Simulation summary

Pt2Ga2Al (P-3m1), (0001) surface, 10.3 Å film; MS-PBEl; density of states within about 0.2 eV of the Fermi level: 0.208 states/eV per atom
Ti4Ru (R-3m), (10-10) surface, 7.7 Å film; HSE06; density of states within about 0.2 eV of the Fermi level: 0.513 states/eV per atom
tetragonal TiPt8 (I4/mmm, No. 139); LDA; density of states within about 0.2 eV of the Fermi level: 0.928 states/eV per atom
monoclinic TaMo3 (C2/m, No. 12), (100) surface, 6.3 Å slab; PBEsol; density of states within about 0.2 eV of the Fermi level: 1.030 states/eV per atom
tetragonal PtCu4 (I4/m, No. 87), (001) surface, 7.4 Å slab; LDA; density of states within about 0.2 eV of the Fermi level: 0.342 states/eV per atom
LuCd, (110) film, approximately 13 Å thick; MS1; density of states within about 0.2 eV of the Fermi level: 0.775 states/eV per atom
Y3RhGa3Sn2, (10-10) film, roughly 12 angstroms thick, using the ordered phase's crystallographic axes, outermost tin atoms replaced by lead; r2SCAN; density of states within about 0.2 eV of the Fermi level: 0.528 states/eV per atom
orthorhombic Ga3NAsSb (Imm2, No. 44), (010) surface, 5.9 Å slab; HSE06 (remark: doubtful: the k-mesh, or the interpolation on it, may be too coarse); density of states within about 0.2 eV of the Fermi level: 0.148 states/eV per atom
monoclinic HfNb2Sn (P2_1/m, No. 11); r²SCAN+SOC; density of states within about 0.2 eV of the Fermi level: 0.792 states/eV per atom
rhombohedral scandium monochloride (R-3m, No. 166), sheet, 3-layer-thick film; rev-vdW-DF2; density of states within about 0.2 eV of the Fermi level: 1.805 states/eV per atom
FeAu4, (101) film, approximately 8 Å thick, {551} in cubic notation; PBEsol; density of states within about 0.2 eV of the Fermi level: 0.632 states/eV per atom; spin polarisation near the Fermi level: -43.45 %; largest spin moment on one atom: 3.069 μB
VPdS2 (P-6m2), (11-20) surface, 6.1 Å film; LDA; density of states within about 0.2 eV of the Fermi level: 0.692 states/eV per atom
orthorhombic HfPtSi2 (Pmn2_1, No. 31), (010) surface, 17.1 Å slab; r2SCAN (remark: doubtful); density of states within about 0.2 eV of the Fermi level: 0.325 states/eV per atom
NiAs-type IrSn (P6_3/mmc, No. 194); HSE06; density of states within about 0.2 eV of the Fermi level: 0.305 states/eV per atom; mean Fermi velocity: 9.794 10⁵ m/s
tetragonal Sc2AgGa (P4/mmm, No. 123), (110) surface, 7.0 Å slab; r²SCAN+SOC; density of states within about 0.2 eV of the Fermi level: 0.976 states/eV per atom
Nb6CN2 (P-31m); rev-vdW-DF2; density of states within about 0.2 eV of the Fermi level: 0.364 states/eV per atom
orthorhombic NbPt2 (Immm, No. 71), (110) surface, 4.6 Å slab; r²SCAN+SOC; density of states within about 0.2 eV of the Fermi level: 0.577 states/eV per atom
ScPtAgZn (F-43m); r2SCAN; density of states within about 0.2 eV of the Fermi level: 0.473 states/eV per atom; mean Fermi velocity: 6.830 10⁵ m/s
cubic CmPd3 (Pm-3m, No. 221); r²SCAN+SOC (remark: not the ground state); density of states within about 0.2 eV of the Fermi level: 0.352 states/eV per atom; largest spin moment on one atom: 6.576 μB; largest orbital moment on one atom, in size: 0.214 μB
tetragonal LaPdAgSn2 (P4/nmm, No. 129); HSE06; density of states within about 0.2 eV of the Fermi level: 0.339 states/eV per atom
ZrPd6Au2 (C2/m), (100) surface, 4.2 Å film; r2SCAN; density of states within about 0.2 eV of the Fermi level: 0.969 states/eV per atom
BaRh2In, (10-10) film, roughly 12 angstroms thick, using the ordered phase's crystallographic axes, outermost rhodium atoms replaced by copper; PBEsol; density of states within about 0.2 eV of the Fermi level: 0.802 states/eV per atom
Ta8Pt (Fmmm), (001) surface, 6.8 Å film; PBEsol; density of states within about 0.2 eV of the Fermi level: 1.327 states/eV per atom
Fe4CoPt3 (I4/mmm); HSE06 (remark: doubtful: the cells may be in different spin or electronic states, so their differences needn't come from the stated change); density of states within about 0.2 eV of the Fermi level: 0.258 states/eV per atom; spin polarisation near the Fermi level: -30.57 %; largest spin moment on one atom: 3.530 μB
Ti3MoCo2Si3 (Amm2), (010) surface, 5.4 Å film; PBEsol+SOC; density of states within about 0.2 eV of the Fermi level: 0.939 states/eV per atom; largest spin moment on one atom: 0.631 μB; largest orbital moment on one atom, in size: 0.046 μB
tetragonal SrAu2Ge2 (P4/nmm, No. 129), (110) surface, 4.4 Å slab; r2SCAN (remark: doubtful); density of states within about 0.2 eV of the Fermi level: 0.409 states/eV per atom
trigonal Ti6In2N (P-3m1, No. 164), (10-10) surface, 15.3 Å slab; LDA; density of states within about 0.2 eV of the Fermi level: 1.415 states/eV per atom
Pt3Pd2, (110) film, about 8 Å thick ({100} on the underlying cubic axes), with Cu for the outermost Pd; LDA; density of states within about 0.2 eV of the Fermi level: 1.584 states/eV per atom
Pd4Au3Sn (I4/mmm), (100) surface, 8.4 Å film; rev-vdW-DF2 (remark: doubtful); density of states within about 0.2 eV of the Fermi level: 0.387 states/eV per atom
ZrCuSn (P-6m2), (11-20) surface, 8.8 Å film; HISS; density of states within about 0.2 eV of the Fermi level: 0.443 states/eV per atom
YSc2PtGa3Ge2 (Amm2), (010) surface, 5.9 Å film; r2SCAN; density of states within about 0.2 eV of the Fermi level: 0.341 states/eV per atom
orthorhombic Ca3Ag2Zn (Cmmm, No. 65), (100) surface, 5.1 Å slab; PBEsol; density of states within about 0.2 eV of the Fermi level: 0.937 states/eV per atom